[ωB97X-D3(BJ)] gaseous AlMe2(NC4H8), name: dimethyl(pyrrolidino)aluminium: Hirshfeld charge on the Al atom = 0.57 e, Hirshfeld charge on each methyl ligand = -0.19 e, Hirshfeld charge on the pyrrolidino ligand = -0.19 e